DFT results

When Pt at an interstitial site (Pt_i) in wurtzite gallium nitride (spin-polarized, total moment 0 μB at charge state +2 and 1 μB at charge state +1) is calculated with DD-r2SCAN + one-dimensional multiphonon theory with HSE06 coupling (remark: a lower electronic state was found; such values missed their lab check badly, and real capture can be far faster), the direct multiphonon hole capture cross-section at 300 K, charge state +1 is 3.2e-17 cm².
When a vacancy of O next to interstitial H in β-Ga2O3 (C2/m) (on the O site with 4 Ga neighbours at a mean 2.01 Å, net spin 0 μB at charge +3 and 1 μB at charge +2, in a metastable form at charge +2) is calculated with DD-r2SCAN + one-dimensional multiphonon theory with HSE06 coupling (remark: one charge is never the lowest (negative U); the pair isn't bound at some charges; from an extrapolated curve; near or past the s-wave limit, so it only shows fast capture; such values missed their lab check badly, and real capture can be far faster), the direct nonradiative multiphonon electron capture cross section at T = 300 K, initial charge state +3 is 1.3e-11 cm².
When the C vacancy (VC) in 4H-silicon carbide (No. 186) (C site with quasi-cubic stacking, spin magnetic moments of 1 μB in the +1 charge state and 0 μB in the 0 charge state, with the 0 state in a metastable atomic configuration) is calculated with HSE06 + one-dimensional multiphonon theory (remark: such values missed their lab check badly, and real capture can be far faster), the direct multiphonon hole capture cross-section at 300 K, charge state 0 is 2.7e-18 cm², the direct multiphonon hole capture cross-section at 150 K, charge state 0 is 1.3e-18 cm², the direct multiphonon hole capture cross-section at 450 K, charge state 0 is 6.9e-18 cm², the direct multiphonon rate coefficient for hole capture at T = 300 K into the defect with initial charge q = 0 is 2.4e-11 cm³/s and the activation energy of the hole capture cross section near 300 K for charge state 0 is 0.05 eV.
We ran HISS + one-dimensional multiphonon theory with HSE06 coupling on substitutional Be (BeSi) in silicon-I (spin-polarized, total moment 1 μB at charge state -1 and 0 μB at charge state -2) (remark: from an extrapolated curve; other routes probably dominate; such values missed their lab check badly, and real capture can be far faster) and found that its direct multiphonon hole capture cross-section at 300 K, charge state -2 is 2.3e-15 cm².
When F at an interstitial site (F_i) in m-hafnium oxide (N↑ − N↓ equivalent to 1 μB at q = 0 and 0 μB at q = -1, higher-lying local minimum at q = -1) is calculated with HSE06 + one-dimensional multiphonon theory (remark: the host also self-traps holes; from an extrapolated curve; such values missed their lab check badly, and real capture can be far faster), the direct multiphonon hole capture cross-section at 300 K, charge state -1 is 1.2e-14 cm², the direct multiphonon hole capture cross-section at 150 K, charge state -1 is 2.4e-14 cm², the direct multiphonon hole capture cross-section at 450 K, charge state -1 is 7.6e-15 cm², the direct multiphonon rate coefficient for hole capture at T = 300 K into the defect with initial charge q = -1 is 7.9e-08 cm³/s and the activation energy of the hole capture cross section near 300 K for charge state -1 is -0.03 eV.
We ran HISS + one-dimensional multiphonon theory with HSE06 coupling on an As substitutional on N (AsN) in beta-silicon nitride (at the N site with 3 Si neighbors (average distance 1.74 Å), spin moment 1 μB in the -1 charge state and 0 μB in the -2 charge state, with the -1 charge state in a metastable structure) (remark: one charge is never the lowest (negative U); depends on where the coupling is taken; such values missed their lab check badly, and real capture can be far faster) and found that its direct nonradiative multiphonon electron capture cross section at T = 300 K, initial charge state -1 is 6.3e-20 cm².
When an Ir substitutional on Si (IrSi) in α-quartz silica (spin-polarized, total moment 2 μB at charge state -1 and 1 μB at charge state -2) is calculated with r2SCAN + one-dimensional multiphonon theory with HSE06 coupling (remark: the repulsion is overstated; such values missed their lab check badly, and real capture can be far faster), the direct nonradiative multiphonon electron capture cross section at T = 300 K, initial charge state -1 is 1.3e-20 cm².
We ran HISS + one-dimensional multiphonon theory with HSE06 coupling on S on O's site in InGaZnO4 (P2/m) (with its cations ordered, on the O site with 2 Ga + 2 Zn neighbours at a mean 2.03 Å, net spin 1 μB at charge +1 and 0 μB at charge 0, in a metastable form at charge 0) (remark: one charge is never the lowest (negative U); such values missed their lab check badly, and real capture can be far faster) and found that its direct multiphonon hole capture cross-section at 300 K, charge state 0 is 8.1e-16 cm².